At the MACE-MPA-0 (machine-learned potential) level, Sc₂O₂Te [I4/mmm, no. 139] (remark: without LO-TO splitting) shows a highest Γ-point phonon frequency of 529 cm-1.
According to SevenNet-l3i5 (machine-learned potential), MgHfO₃ [Cm, no. 8] (remark: without LO-TO splitting) has a highest Γ-point phonon frequency of 663 cm-1.